- α-cristobalite SiO2(101) with 4.9 single silanols per nm², reaction O-GeMe3* + O3 → O-GeMe2(OOOMe)* (oxidant's insertion; following O-H* + GeMe4 → O-GeMe3* + CH4; the grafted Ge is bonded to one O of the surface), 1.63 nm² cell: rev-vdW-DF2//r2SCAN+rVV10 (remark: not checked against measurements) adsorption energy before reaction (negative if bound) -0.23 eV, reaction energy (from the separated reactants to the product) -2.24 eV, reaction energy (from the separated reactants to the product, at the best site found) -2.59 eV
- Si(100)-(2×1), with one Cl on each dimer atom, etch step Cl(g) → Cl (on its neighbour Si), with the surface's Si-Si parted (the first reaction of Cl• near the C-Si back bond of (*Si)2CCl2; once the site has reacted with 1 Cl2; C in place of the reacting Si atom), 1.18 nm² cell: HSE06-D3(BJ)//r2SCAN+rVV10 (remark: not checked against measurements; includes the strain of a crowded layer; without the halogen atom's spin-orbit coupling) adsorption energy before reaction (negative if bound) -0.29 eV